compound  space group  case  functional  remark  result
Cl-terminated Si(100)-(2×1) (one Cl per dimer atom)  -  surface Si atom (bonded to Cl and 2 Si, and to C of the adsorbate; 1.8 Å below the adsorbate-free surface's top heavy atom) beside reacted CF3COOH (inserted into a surface Si-Si bond), coverage 0.85 per nm²  r2SCAN on r2SCAN+rVV10 geometries  other products may be lower  Bader charge of Si (ground state) 1.23 e; Bader charge of Si (with the core hole, counting its charge) 0.23 e
clean (0001) surface of β-Si3N4  -  surface Si atom (bonded to 3 N, and to Cl of the adsorbate; 0.4 Å below the adsorbate-free surface's top heavy atom) beside intact adsorbed SiCl4, coverage 0.67 per nm²  r2SCAN on r2SCAN+rVV10 geometries  the surface is metastable, as it has a lower form; at best metastable, as a reacted form is lower  Bader charge of Si (ground state) 3.02 e; Bader charge of Si (with the core hole, counting its charge) 2.81 e
α-quartz SiO2  P3221  vacancy of O next to interstitial H, charge +1, atom: Si with 1 H at 1.47 Å and 3 O at 1.62 Å, 1.5 Å from the defect  r²SCAN  -  Bader charge of Si (ground state) 3.09 e; change in the Bader charge of Si (from the perfect crystal) -0.14 e
pristine NiSi(010) in the Pnma setting with b as the smallest lattice parameter  -  surface Si atom (bonded to 4 Ni and Si, and to Si of the adsorbate; 0.1 Å above the adsorbate-free surface's top heavy atom; one of 2 alike) beside reacted SiI4 (split into I2Si (on Ni and Si) and 2 × I (on Ni and Si)), coverage 0.89 per nm²  r2SCAN on r2SCAN+rVV10 geometries  the thin slab distorts; the surface is metastable, as it has a lower form; other products may be lower  Bader charge of Si (ground state) 0.48 e; Bader charge of Si (with the core hole, counting its charge) -0.65 e